Computed values

- Co₃CuAu₅In₆ [Cm, No. 8], far pair: DFT-PBEsol shortest Cu–Cu distance 4.981 Å
- Ti16Cu2Ag9 [Fmm2], middle pair: DFT-r2SCAN shortest Cu–Cu distance 3.987 Å
- Mg7CuPb4 [Imm2], middle pair: DFT-PBEsol shortest Cu–Cu distance 4.763 Å